* Nb3Au (space group Pm-3n): r2SCAN+rVV10 bulk elastic modulus 196 GPa
* tetragonal PtCd2In (space group P4_2/mnm): r2SCAN+rVV10 bulk elastic modulus 87 GPa